DFT results

crystal  space group  case  theory  remark  result
cubic yttrium oxide  -  defect pair of Y-site Ca and Y-site Ge, charge +2, spin 1, on the Y site with 6 O at a mean 2.28 Å and the Y site with 6 O at a mean 2.28 Å, about C1 symmetry, nucleus: O with 1 Ge at 1.78 Å, 2 Y at 2.46 to 2.64 Å and 1 Ca at 2.68 Å, 3.08 Å from the atom with the most spin  HSE06  -  smallest-magnitude principal value of the ¹⁷O hyperfine tensor -1.14 MHz; intermediate-magnitude principal value of the ¹⁷O hyperfine tensor 2.41 MHz; ¹⁷O principal hyperfine coupling constant (largest in magnitude) -11.7 MHz; core-polarization contribution to the ¹⁷O isotropic hyperfine coupling constant 4.65 MHz
NH2 adsorbed on hydroxylated α-Al2O3(0001), with 5.1 terminal OH and 5.1 bridging OH per nm²  -  coverage 0.73 per nm², reacted: NH3 (with H from the surface, unbound)  rev-vdW-DF2//r2SCAN+rVV10  not checked against measurements; other products may be lower  adsorption energy of the reacted state relative to the gas-phase molecule (negative if exothermic) -1.55 eV
amorphous oxide with a metal composition of In:Ga:Zn = 2:1:3  -  O atom (bonded to 3 In and 1 Ga; 2.75 Å from the defect) at interstitial H (charge -1; as a hydroxyl; nearest metals Ga at 2.3 Å, In at 2.7 Å, Zn at 2.7 Å, In at 2.9 Å and In at 3.0 Å)  r2SCAN  such values missed their lab check; a learned potential made the glass; the structure isn't a minimum in HSE06; it may ionize in a larger cell; metals trap two of the electrons, and in HSE06 such forms are almost never as stable as charge +1  ¹⁷O quadrupolar coupling constant C_Q 1.68 MHz; asymmetry parameter η of the electric field gradient tensor 0.89
a shorted capacitor of polar (Pca21) ZrO2 (001) between W(110) electrodes  -  8 cation planes thick, bcc W strained to fit the film, abrupt single-domain model, polarization counted from cubic fluorite, with 1 O removed for each outermost cation at its top interface  RPBE on r2SCAN+rVV10 geometries  not checked against measurements; such voltages were far off in lab checks, mostly with the wrong sign  built-in potential difference at zero D field (electron SBH, top minus bottom) -0.72 V
Rh (rhodium)  #225  solute element Sn at the (111)-oriented free surface, Sn substituting for an edge Rh atom of the close-packed B-type step (triangular microfacet) on unreconstructed vicinal (332), terrace width 12.3 Å, one Sn per 8.0 Å of step  PBEsol  -  height h above the ideal (unrelaxed) step edge 0.14 Å; signed horizontal distance from the ideal, unrelaxed step edge (downhill positive) 0.03 Å; minimum Sn-Rh distance 2.71 Å
hydrogen interstitial (H_i) in amorphous In-Sc oxide with In:Sc = 5:1  -  charge state -1, H bonded to two In atoms (1.84 and 2.40 Å), closest O 2.58 Å away from H  r2SCAN  a learned potential made the glass; this method's wavenumbers just missed their lab check  harmonic ν_max of H 1477 1/cm; Bader charge of H -0.48 e
bare, unpassivated (-111) surface of the monoclinic polymorph of HfO2  -  Ti atom (in Cl3Ti; bonded to 3 Cl, and to 2 O of the surface) of the adsorbed product of the step TiCl3* → TiCl2* + Cl* (earlier: TiCl4 dissociates at its bond to Cl), 0.76 nm⁻² coverage  HSE06 ΔSCF on r2SCAN+rVV10 geometries  not checked against measurements; the product may have lower forms; less sure, as electrons probably drifted into a level that the hole pulls down; less sure for a transition metal in a compound  Ti 2p3/2 binding energy shift relative to Ti bonded to 4 Cl in gas-phase TiCl4 -1.69 eV
monoclinic gallium oxide  -  defect pair of Ga-site In and interstitial O, lowest-energy configuration for each charge state  HSE06  the pair may not be bound; not checked against measurements  hydrostatic strain-induced shift in formation energy for charge state q = 0 at ΔV/V = -1.5% 269 meV; hydrostatic strain-induced shift in formation energy for charge state q = 0 at ΔV/V = +1.5% -260 meV; formation energy at -2% (001) biaxial strain relative to the unstrained crystal, q = 0 442 meV; formation energy at +2% (001) biaxial strain relative to the unstrained crystal, q = 0 -435 meV; formation energy relative to the unstrained crystal at -1% strain under [100] uniaxial stress, defect charge 0 20 meV; formation energy relative to the unstrained crystal at +1% strain under [100] uniaxial stress, defect charge 0 -18 meV
wurtzite ZnO  P63mc  Ag on Zn's site next to a vacancy of Zn, net spin 1 μB at charge -2 and 0 μB at charge -3  r2SCAN  the pair isn't bound at some charges; one charge would lose its carrier to a band; such energies were too low in their lab check  optical ionization energy (vertical) for electron detrapping from charge -3 0.35 eV; photon energy of vertical emission on hole capture at charge -3, if radiative 0.91 eV
3C-silicon carbide  #216  Si-site Au, total magnetization (μB): 1 for q = +2, 2 for q = +1  r2SCAN  one charge would lose its carrier to a band; such values missed their lab check  reorganisation energy λ for q = +2, starting at the q = +1 equilibrium geometry 0.15 eV; Huang–Rhys factor S for relaxation in charge state +2 from the geometry of charge state +1 2.1; effective mode energy in charge state +2, one-dimensional +2/+1 configuration coordinate 46 meV; reorganisation energy λ for q = +1, starting at the q = +2 equilibrium geometry 0.17 eV; Huang–Rhys factor S for relaxation in charge state +1 from the geometry of charge state +2 2.5; effective mode energy in charge state +1, one-dimensional +2/+1 configuration coordinate 52 meV
2H-aluminum nitride  -  defect pair of N-site S and Al-site Ti, charge 0, spin 1, about C3v symmetry, nucleus: Al with 4 N at 1.86 to 1.94 Å, 2.72 Å from the atom with the most spin, mean of 3 alike  HSE06  the isotropic part lacks core polarization  aluminum-27 A-tensor principal value closest to zero 1.02 MHz; aluminum-27 A-tensor principal value ranked second by magnitude 1.20 MHz; largest-magnitude principal value of the ²⁷Al hyperfine tensor 3.04 MHz
chlorine substituting for oxygen in amorphous indium zinc oxide with In:Zn = 1:2  -  -  HSE06 (relaxed in HSE06)  a learned potential made the glass; not checked against measurements; a lower hop is often missed; one hop doesn't show how mobile it is  σ(E_a) over sites, lowest single hop of Cl, q = +1 0.74 eV